thermal ALD of CuAl2 on Al-terminated θ-CuAl2(001) from Cu(dmap)2, then AlCl3, then H2, doses: 10 Pa for 2 s then 100 Pa for 10 s then 100 Pa for 10 s, with 5 s purges, dmap: 1-dimethylamino-2-propoxide by a mean-field microkinetic model on r2SCAN+rVV10//rev-vdW-DF2 (worse than guessing on published processes) (remark: this model missed its lab check; the precursor already loosens a ligand as it lands; the model has no sink for the precursor's carbon, so any that stays limits growth; saturation is unsure, as dense layers rebuild the surface; no growth of CuAl2, with solid Al2O3 favoured; that may be false, as this functional puts deposition too far uphill; not yet steady) => net growth per cycle of aluminum at a deposition temperature of 400 °C 0.0065 atoms/nm², net growth per cycle of copper at a deposition temperature of 400 °C 0.014 atoms/nm²